Simulation summary

Crystal & Case & Functional & Remark & Quadrupole coupling C_Q of ¹⁷O [MHz] \\
\hline
amorphous In-Ga-Zn oxide (In:Ga:Zn = 1:3:2) & O atom (bonded to 2 In and 1 Ga; 3.73 Å from the defect) at interstitial H (charge +1; as a hydroxyl; nearest metals Ga at 2.4 Å, Zn at 2.6 Å, In at 2.6 Å, Ga at 2.7 Å and Zn at 2.9 Å) & LAK on r²SCAN geometries & such values missed their lab check; a learned potential made the glass & 3.99 \\
amorphous InGaZnO4 (cooled at 270 K/ps) & O atom (bonded to 2 In, 1 Ga and 1 Zn; 2.85 Å from the defect) at an O vacancy (charge +2; the missing O was bonded to 2 In and 1 Ga; nearest metals Ga at 1.9 Å, In at 2.4 Å, In at 2.6 Å, Ga at 3.5 Å and Ga at 3.5 Å) & HSE06 on r²SCAN geometries & such values missed their lab check; a learned potential made the glass & 4.00 \\